Computed values

1. Si dangling bond back-bonded to three Si atoms near the HfO2/Si(001) interface, 0.7 Å into the Si from interface 2, the lower (001) face of Si against HfO2, total charge 0, reaction: Si-F + H2O → Si-OH + HF: RPBE (remark: one path at one site in one model; an end point may not be fully relaxed; the path dips below its end; not checked against measurements) energy of the final state relative to the neutral passivated site alone and H2O in the gas 0.32 eV